First-principles data

crystal, case, method, remark, result
the aqueous cleavage of the Ge-Si bond of GeH2(SiH3)-SiH3 (a cluster model of SiGe) by F⁻, "1 further explicit water, etchant at 1 mol/L, direct path with no adduct", PBE0-D3(BJ)/SMD//B3LYP-D4, this method missed its lab check; with so few waters the barrier may be far off; ωB97M-V's barriers for Ge and SiGe are far above those from measured etch rates, Gibbs energy of activation at 25 °C taken as the largest increase from the reactants or any preceding minimum 137.2 kJ mol⁻¹; common logarithm of the transition-state theory (TST) rate per bond per second in 1 molar etchant at 25 °C -11.2
cleavage of the Ge–O bond by HF in water for the Ge(OH)-OGeOH cluster model of GeO, "3 additional explicit water molecules, 1 M etchant, associative mechanism", ωB97M-V/SMD//B3LYP-D4, "this method missed its lab check; rough, as its top isn't a saddle", "Gibbs energy of activation at 25 °C taken as the largest increase from the reactants or any preceding minimum 26.8 kJ mol⁻¹; common logarithm of the transition-state theory (TST) rate per bond per second in 1 molar etchant at 25 °C 8.1; common logarithm of the per-bond second-order rate constant k2 in L mol⁻¹ s⁻¹ (Eyring theory, 25 °C, infinite dilution) 8.1"
cleavage of the Si–Ge bond by HF in water for the Si(GeH3)(OH)2-GeH3 cluster model of SiGe, "4 additional explicit water molecules, 1 M etchant, associative mechanism", PBE0-D3(BJ)/SMD//B3LYP-D4, this method missed its lab check; ωB97M-V's barriers for Ge and SiGe are far above those from measured etch rates, Gibbs energy of activation at 25 °C taken as the largest increase from the reactants or any preceding minimum 54.7 kJ mol⁻¹; common logarithm of the transition-state theory (TST) rate per bond per second in 1 molar etchant at 25 °C 3.2
the aqueous cleavage of the Si-Ge bond of SiH2(OH)-GeH3 (a cluster model of SiGe) by acid hydrolysis with H3O⁺, "3 further explicit waters, etchant at 1 mol/L, direct path with no adduct", LC-ωPBE-D3(BJ)/SMD//B3LYP-D4, "this method missed its lab check; probably too high, as the hydronium must stay beside the bond; ωB97M-V's barriers for Ge and SiGe are far above those from measured etch rates", Gibbs energy of activation at 25 °C taken as the largest increase from the reactants or any preceding minimum 149.2 kJ mol⁻¹; common logarithm of the transition-state theory (TST) rate per bond per second in 1 molar etchant at 25 °C -13.3